GGA-PBEsol gives the (001) surface of Na3ScF6 in P21/c (4.1 Å film) an ionization potential (IP) of 7.1 eV.